1. methyl-terminated amorphous SiO₂ with residual OH (2.8 Si-CH₃ and 1.4 OH per nm²), a model of SiOCH, reaction O-H* + MoCl5 → O-MoCl4* + HCl at a full inhibitor layer of bis(dimethylamino)dimethylsilane (bound by SiMe2(NMe2)2 + H* → SiC4H12N* + C2H7N; 0.7 per nm²), lateral cell area: 1.45 nm²: HSE06-D3(BJ)//r2SCAN+rVV10 (remark: not checked against measurements; its electronic state is in doubt; one patch of a glass that a learned potential made; the adsorbed precursor is ionized, so this holds only at about one per cell; the slab may have a lower form) surface reaction barrier starting from the adsorbed state 2.60 eV
2. Si(111) surface with each topmost Si atom bonded to one H atom, etch step (*Si)SiHCl2 + HF(g) + H2O(g) → *SiH + H2O(g) + SiHCl2F(g) (HF breaking the last Si-Si back bond, with H2O as the proton's relay), periodic slab with a lateral area of 1.15 nm²: HSE06-D3(BJ)//r2SCAN+rVV10 with a ωB97M-V cluster correction (remark: r2SCAN+rVV10 missed its lab check on barriers; a lower path may exist) E_act (adsorbed reactants → TS) 2.19 eV, energy of the transition state with respect to the infinitely separated reactants 1.47 eV, reverse activation energy relative to the adsorbed products 3.04 eV